the barium calcium tantalum oxide Ba7CaTa32O88 (P312) was studied in DFT (r2SCAN), where its magnetic moment equals 0.00 μB per atom.
Within DFT (r2SCAN), intermetallic YCoGa (Pnma) is found to have a magnetic moment of 0.00 μB per atom.
Cd4OS3 (Pmn21) was studied in DFT (r2SCAN), where its magnetic moment equals 0.00 μB per atom.
Within DFT (r2SCAN), the magnesium zirconium nitride MgZrN2 (I41/amd) is found to have a magnetic moment of 0.00 μB per atom.
Within DFT (r2SCAN), Bi3AsTe6 (Pm) is found to have a magnetic moment of 0.00 μB per atom.
Within DFT (r2SCAN), the lithium neodymium selenide LiNd4Se5 (I4/m) (remark: 4f moments left out) is found to have a magnetic moment of 0.00 μB per atom.
Pb3SnTe4 (P4/mmm) was studied in DFT (r2SCAN), where its magnetic moment equals 0.00 μB per atom.
Within DFT (r2SCAN), the titanium sulfide Ti5S8 (C2/m) (remark: the magnetic order is undecided) is found to have a magnetic moment of 0.00 μB per atom.
Within DFT-PBEsol, NbNiGe (Pnma) is found to have a magnetic moment of 0.00 μB per atom.
Within DFT (r2SCAN), the zirconium tantalum silicide Zr5TaSi4 (P4/mbm) is found to have a magnetic moment of 0.00 μB per atom.
the lutetium titanium silicide LuTiSi (P4/nmm) was studied in DFT (r2SCAN), where its magnetic moment equals 0.17 μB per atom.
the titanium telluride TiTe5 (Cmcm) was studied in rev-vdW-DF2, where its magnetic moment equals 0.00 μB per atom.
Within HSE06+D3, SrBiSe2F (P4/nmm) is found to have a magnetic moment of 0.00 μB per atom.
the iridium germanide Ir4Ge5 (P-4c2) was studied in r2SCAN+rVV10, where its magnetic moment equals 0.00 μB per atom.
Co6Si2B (P-62m) was studied in DFT (r2SCAN), where its magnetic moment equals 0.00 μB per atom.
Zn3O(SO4)2 (zinc oxysulfate) (P21/m) was studied in DFT (r2SCAN), where its magnetic moment equals 0.00 μB per atom.
Within DFT-PBEsol, the vanadium gallium carbide V3GaC2 (P63/mmc) is found to have a magnetic moment of 0.00 μB per atom.
the calcium titanium nitride CaTi2N3 (P-3m1) was studied in revTPSS, where its magnetic moment equals 0.00 μB per atom.
Within r2SCAN+rVV10, the titanium nitride Ti3N (R-3c) is found to have a magnetic moment of 0.00 μB per atom.
wurtzite-derived orthorhombic zinc tin nitride (Pna21) was studied in HSEsol, where its magnetic moment equals 0.00 μB per atom.
Within DFT (r2SCAN), intermetallic Sr4CuGa3 (Pmm2) is found to have a magnetic moment of 0.00 μB per atom.
Within hybrid DFT (HSE06), Lu8Bi7TeO32 (C2) is found to have a magnetic moment of 0.00 μB per atom.
Within DFT (r2SCAN), intermetallic CaCd2 (Imma) is found to have a magnetic moment of 0.00 μB per atom.
PbZn15Be16Se32 (I-4) was studied in B3LYP, where its magnetic moment equals 0.00 μB per atom.
Within DFT (r2SCAN), intermetallic Fe2CoPt5 (Pbam) is found to have a magnetic moment of 1.34 μB per atom.
Within HSEsol, the yttrium zinc indium telluride Y7ZnIn8Te16 (Cm) is found to have a magnetic moment of 0.00 μB per atom.
Within DFT (r2SCAN), intermetallic Tb2Zn2Ga3 (Cmcm) (remark: 4f moments left out) is found to have a magnetic moment of 0.00 μB per atom.
TaMnGe (P-62m) was studied in DFT (r2SCAN) (remark: the magnetic order is undecided), where its magnetic moment equals 0.27 μB per atom.
HfGe2O6 (P42/mnm) was studied in hybrid DFT (HSE06), where its magnetic moment equals 0.00 μB per atom.
intermetallic Cu2AuInBi2 (Cmcm) was studied in r2SCAN+rVV10, where its magnetic moment equals 0.00 μB per atom.
KAlTe2 (C2/c) was studied in HSE06+D3, where its magnetic moment equals 0.00 μB per atom.
Within DFT (r2SCAN), La5B2N6 (C2/m) is found to have a magnetic moment of 0.00 μB per atom.